Calculated properties

formula & symmetry & system & functional & remark & result \\
\hline
bare C54-TiSi2(001) & - & C atom (in C8H21N2Si; bonded to 3 H and C; one of 6 alike) of reacted SiH2(NHtBu)2 (split into C8H21N2Si (on Si and Ti) and H (on Si)), coverage 0.64 per nm² & r2SCAN on r2SCAN+rVV10 geometries & the thin slab distorts; the surface is metastable, as it has a lower form; other products may be lower & Bader charge of C (ground state) 0.03 e; range of the initial-state C 1s shifts over the like atoms (highest less lowest) 0.23 eV \\
zinc blende Al0.75Sc0.25N with La on 12.5% of the cation sites & - & stress-free, one quasi-random Al30Sc12La6N48 cell & r2SCAN+rVV10 & - & volume per cation site 24.77 Å³ \\
the reaction CHCCC* → CHC* + C2* on Mo(110) & - & - & harmonic transition-state theory on optB88-vdW//rev-vdW-DF2 & the same calculation in rev-vdW-DF2 missed its lab check on barriers & log10 of the forward rate constant in s⁻¹ (200 °C) 7.4; log10 of the forward rate constant in s⁻¹ (300 °C) 8.4; log10 of the forward rate constant in s⁻¹ (400 °C) 9.1; log10 of the backward rate constant in s⁻¹ (300 °C, per site at unit coverages) -0.3 \\
aqueous half-reaction [Sn(C6H4O2)(OH)2(H2O)2] + 2 H⁺ + 2 e⁻ ⇌ [Sn(C6H4O2)(H2O)2] + 2 H2O & - & ligand, in any protonation state: catecholate & ωB97M-V/SMD//B3LYP-D4 with 12 explicit outer waters plus a DLPNO-CCSD(T) correction found without them & the method's mean absolute error on like measurements is 0.09 V & standard reduction potential vs SHE 0.05 V \\
hydrolysis of the Si–N bond in the silicon nitride cluster model Si(NH$_{2}$)$_{2}$F-N(SiH$_{3}$)$_{2}$ by water in aqueous solution & - & 3 further explicit waters, in pure water, associative path & ωB97M-V/C-PCM//B3LYP-D4 & this method missed its lab check; the change with temperature is unreliable; probably overstates the barrier, as another protonated group would leave first; ωB97M-V's Si-N barriers are far below those from measured etch rates & log10 of the Eyring rate per bond in s⁻¹ (80 °C, in pure water) 0.2; log10 of the Eyring rate per bond in s⁻¹ (160 °C, in pure water) 0.4 \\
clean Cu(111) & - & Ru atom (in C5H5Ru; bonded to 5 C, and to 4 Cu of the surface) of the adsorbed product of the step RuCp2 → Ru(C5H5)* + C5H5*, coverage 1.14 per nm² & RPBE ΔSCF on r2SCAN+rVV10 geometries & its lab check passed, but had no case like this; its calibration, in a metal, may not carry over; the product may have lower forms; less sure for a transition metal in a compound & core-level Ru 3d5/2 binding energy (from the Fermi level, calibrated to one measured line) 279.36 eV \\
second transition state (TS2) in the mechanism by which HF cleaves the Si–Ge bond of SiH$_{2}$(OH)-GeH$_{3}$ (a cluster representing SiGe) in water & - & 3 further explicit waters, etchant at 1 mol/L, associative path; at this point: Si-Ge breaks & ωB97M-V/SMD//B3LYP-D4 & - & Si-Ge Wiberg bond order (bond to the leaving group) 0.16; intrinsic atomic orbital charge on the central Si 1.40 e; intrinsic atomic orbital charge on the leaving Ge -0.36 e \\
amorphous InGaZnO$_{4}$ cooled from the melt at 3 K/ps & - & nearest metal to an H on metal at an O vacancy holding one H (charge +1) & LAK ΔSCF on r2SCAN geometries & not checked against measurements; a learned potential made the glass; without the cell's charged background, about 0.2 eV higher per unit of positive charge; some sites include a lasting rearrangement of the glass & core-level In 3d binding-energy shift (relative to its element's mean in the defect-free film, mean over 5 sites where that is In) 0.20 eV; core-level In 3d binding-energy shift (relative to its element's mean in the defect-free film, lowest of 5 sites where that is In) -0.31 eV; core-level In 3d binding-energy shift (relative to its element's mean in the defect-free film, highest of 5 sites where that is In) 0.71 eV; core-level Zn 2p binding-energy shift (relative to its element's mean in the defect-free film, mean over 7 sites where that is Zn) 0.24 eV; core-level Zn 2p binding-energy shift (relative to its element's mean in the defect-free film, lowest of 7 sites where that is Zn) -0.12 eV; core-level Zn 2p binding-energy shift (relative to its element's mean in the defect-free film, highest of 7 sites where that is Zn) 0.73 eV \\
Pd2Si & P-62m & N migration by the interstitial mechanism, at the highest saddle for diffusion in three dimensions, N next to 2 Si and 3 Pd & r²SCAN & - & vibrational energy ħω of N in the fixed host (lowest of three modes) 51 meV; vibrational energy ħω of N in the fixed host (middle of three modes) 63 meV; vibrational energy ħω of N in the fixed host (highest of three modes) 65 meV \\
bare NiAl(110) & - & Cl atom (bonded to Al and 2 Ni of the surface) of reacted SiHCl3 (split into Cl2HSi (on Ni) and Cl (on Al and Ni)), coverage 1.08 per nm² & r2SCAN+rVV10 & other products may be lower & bond length Cl-Al (to the surface) 2.31 Å; shortest bond length Cl-Ni (to the surface) 2.43 Å; longest bond length Cl-Ni (to the surface) 2.52 Å; height above the adsorbate-free surface's top heavy atom 1.7 Å \\
excess nitrogen atom in a-TaN & - & in one cell, at the most stable site, with nearby atoms Ta 2.14, Ta 2.18, Ta 2.18, Ta 2.21, Ta 2.22, Ta 2.39 Å away & r²SCAN & a learned potential made the glass & Bader charge of N -1.74 e; rough partial volume of N 4.9 Å³; largest displacement of a host atom (one of N) 0.19 Å \\
clean GaN(11-20) & - & neutral Al atom on Ga's site, 1.14 nm² cell & ωB97M-V//r2SCAN+rVV10 & r2SCAN+rVV10 missed its lab check & segregation energy from the fifth atomic layer to the top atomic layer (negative if favourable) 0.26 eV; segregation energy from the fifth atomic layer to the second atomic layer (negative if favourable) -0.05 eV; segregation energy from the fifth atomic layer to the third atomic layer (negative if favourable) 0.03 eV; segregation energy from the fifth atomic layer to the fourth atomic layer (negative if favourable) -0.01 eV \\
an adatom of Ti on free-standing monolayer GaSe & - & - & dielectric-dependent range-separated hybrid r2SCAN & the same atoms are lower as another defect; such values missed their lab check & transition level above valence band (+1/0) 1.77 eV; transition level below conduction band (+1/0) 1.96 eV; transition level relative to the vacuum level (+1/0) -5.02 eV; transition level above valence band (0/-1) 2.72 eV; transition level below conduction band (0/-1) 1.02 eV; transition level relative to the vacuum level (0/-1) -4.08 eV \\
planar-constrained hexagonal h-Al$_{0.75}$Sc$_{0.25}$N with 8.33% of the cations replaced by B & - & clamped to the wurtzite phase's (0001) plane at +1% biaxial strain, one quasi-random Al32Sc12B4N48 cell & r2SCAN+rVV10 & - & volume per cation site 20.44 Å³; c/a ratio 1.390; mean in-plane stress (positive if tensile) -9.4 GPa \\
amorphous Si3N4 with 4.3 NH2 and 4.3 NH per nm² & - & reaction N-H* + Hf(NMe2)4 → N-Hf(NMe2)3* + HNMe2 (first ligand exchange), 1.16 nm² cell & r2SCAN+rVV10 & its edge-sharing tetrahedra may be unusually reactive; one patch of a glass that a learned potential made & zero-point correction to the reaction energy (from the separated reactants to the separated products) 0.02 eV \\
polar orthorhombic (Pca21) HfO$_{2}$ with Nb on 12.5% of the cation sites and N on 6.25% of the anion sites & - & stress-free, one quasi-random Hf28Nb4O60N4 cell, uniform polarization reversal with the polar and spacer layers swapping roles & r2SCAN+rVV10 & not checked against measurements & switching barrier 95.1 meV per formula unit; energy of the reversed state relative to the start, with the dopants left in place 37.7 meV per formula unit; spontaneous polarization (half the charge switched along c) 55.3 μC/cm² \\
Mo2N & I41/amd & - & r2SCAN + SOC & not checked against measurements; the lattice has imaginary phonons at 295 K in one or more functionals & ballistic conductance per area (across the (001) plane) 0.844 ×10¹⁵ S/m²; ballistic conductance per area (across the (100) plane) 0.926 ×10¹⁵ S/m²; ballistic conductance per area (across the (110) plane) 0.918 ×10¹⁵ S/m²; ballistic conductance per area (across the (101) plane) 0.917 ×10¹⁵ S/m²; ballistic conductance per area (across the (111) plane) 0.921 ×10¹⁵ S/m²; ballistic conductance per area (mean over all planes) 0.910 ×10¹⁵ S/m² \\
carbon & Fd$\bar{3}$m & V$_{\mathrm{C}}$ defect, charge +1, spin 1/2, about C2v symmetry, nucleus: C with 4 C at 1.48 to 1.55 Å, 1.48 Å from the atom with the most spin, mean of 2 alike & PBEsol on HSE06 geometries & - & isotropic ¹³C hyperfine coupling a -8.01 MHz; axial ¹³C hyperfine coupling b (A∥ = a + 2b) 2.09 MHz; net spin on the atom (in its Voronoi cell) 0.010 electrons \\
gas-phase dissociative electron attachment e⁻ + MoO(OMe)2 → MoO(OMe)⁻ + OCH3 & - & - & B2GP-PLYP-D3(BJ)//ωB97X-D3(BJ) & not checked against measurements; a ground state's spin is unsure & thermochemical threshold energy at 0 K 3.09 eV \\
hydroxyl-terminated α-Al$_{2}$O$_{3}$(0001), 15.3 bridging OH per nm² & - & reaction OH* + MeSO3H → O3SMe* + H2O (surface group's replacement), 1.37 nm² cell & r2SCAN+rVV10 & not checked against measurements & adsorption energy before reaction (negative if bound) -1.03 eV; reaction energy (from the separated reactants to the separated products) -0.69 eV \\
alpha-quartz silica & - & H$_{\mathrm{i}}$–Mg$_{\mathrm{Si}}$ center, charge -1, C1 symmetry, atom: the defect's H, with 1 O as neighbours & r²SCAN & - & distance H···O (to the nearest acceptor that the O-H faces) 2.01 Å; distance O···O (to the nearest acceptor that the O-H faces) 2.64 Å; angle O-H···O (to the nearest acceptor that the O-H faces) 120 degrees \\
CH2C(C)C(C)CHCHC adsorbed on Ru(0001) & - & - & RPBE//rev-vdW-DF2 & the same calculation in rev-vdW-DF2 missed its lab check & formation energy (against CH4(g) and H2(g)) 10.24 eV \\
two-atom system of uncharged Ti and Ir in free space & - & lowest electronic state found, classical scattering by the repulsive part of the potential, Ir striking Ti at rest, by laboratory energy & scalar-relativistic r2SCAN & not checked against measurements & nuclear stopping cross section (at 502 eV) 633 eV Å²; nuclear stopping cross section (at 1505 eV) 1260 eV Å²; nuclear stopping cross section (at 5016 eV) 2440 eV Å²; nuclear stopping cross section (at 15047 eV) 3960 eV Å² \\
ordered Hf$_{0.5}$Zr$_{0.5}$O$_{2}$ & Cmmm & Y$_{\mathrm{Zr}}$ defect, with the pure elements as reservoirs & r2SCAN with HSE06 band edges & not checked against measurements & formation energy with Fermi level in mid gap 0.70 eV; most stable charge with Fermi level in mid gap -1 e \\